Calculated properties

monoclinic BaMn2Si2O7 in C2/c
functional: r2SCAN+U
net magnetization: 0.0 μB per atom